Computed values

compound  symmetry  theory  remark  bulk modulus [GPa]
MgScCu2  P4/mmm  PBEsol  -  80
Ta3FeRh2  P4/mmm  HSE06  -  258
Sc4BSe3  Cmmm  PBEsol  -  93
RbZnGaBr6  P312  PET-OMAD-S (machine-learned potential)  -  17
CdHgZn₅O₇  R3m, #160  MACE-MPA-0+D3(BJ) (machine-learned potential)  -  115
K₂InBiI₄Br₂  P1, #1  PBEsol  -  14
TlGa₂Al₃As₆  P3m1, #156  GFN1-xTB (tight binding)  -  53
ordered Sn₀.₂₅Ge₀.₁₂₅Si₀.₆₂₅  P4̄2m, #111  HSE06  -  76
Cr₂Zn  I4/mmm, #139  PET-OMat-S (machine-learned potential)  not the ground state; doubtful: the cell is unstable against strain in DFT  11
RbKNaP  F4̄3m, #216  LDA  -  25
FeCo₃Pt₂  P2/m, #10  PET-OMat-S (machine-learned potential)  -  127
IrRhZnAl  F4̄3m, #216  PBEsol  -  226
BaMnSn  P4/nmm, #129  PBEsol  -  34
HfScPdAu3  Imm2  PBEsol  -  161
TiPtPdZn  I4̄m2, #119  PET-OMat-S (machine-learned potential)  -  177
Li3GaP2O8  C2/m  PBEsol  -  102
ScCo₃Al₂  P4/mmm, #123  SevenNet-0 (machine-learned potential)  -  181
Al₆PAs₅  P4̄m2, #115  PET-OMat-S (machine-learned potential)  -  70
HfNH  F-43m  PET-OMAD-S (machine-learned potential)  -  193
LaYPtRh  Amm2, #38  PBEsol  -  99
PbGe₂Si₂  R3m, #160  PET-OMAD-S (machine-learned potential)  -  59
La₃CuAl₃Si₂  P6̄2m, #189  PET-OMat-S (machine-learned potential)  -  72
Li₃Lu₂ScPt₃Si₃  Imm2, #44  PET-OMAD-S (machine-learned potential)  -  122
BaRuGa₃  I4mm, #107  PBEsol  -  52